Within HSE06 on r2SCAN geometries, an O atom (bonded to 1 In, 1 Ga and 1 Zn; 3.51 Å from the defect) at an O vacancy holding one H (charge -1; as H on metal; the missing O was bonded to 2 Ga and 1 Zn; nearest metals Ga at 1.9 Å, Zn at 2.1 Å, Ga at 2.7 Å, Ga at 3.1 Å and Zn at 3.4 Å) in non-crystalline InGaZnO4 (remark: such values missed their lab check; a learned potential made the glass; it may ionize in a larger cell; metals trap two of the electrons, and in HSE06 such forms are almost never as stable as charge +1) is found to have a nuclear quadrupole coupling constant C_Q of ¹⁷O of 5.54 MHz.